DFT results

compound & case & functional & remark & initial-state In 1s binding-energy shift (relative to its element's mean in the defect-free film) [eV] & initial-state In 1s binding-energy shift (relative to the same atom without the defect) [eV] \\
\hline
a-InGaO (In:Ga = 2:1) & In atom (bonded to 5 O; to 6 O without the defect; 2.45 Å from the defect) at an O vacancy holding one H (charge +1; as H on metal; the missing O was bonded to 2 In and 1 Ga; nearest metals In at 1.9 Å, Ga at 2.0 Å, In at 2.5 Å, In at 3.4 Å and In at 3.4 Å) & r2SCAN & not checked against measurements; a learned potential made the glass; without the cell's charged background, about 0.2 eV higher per unit of positive charge; with the core hole its sign may differ & 0.24 & 0.42 \\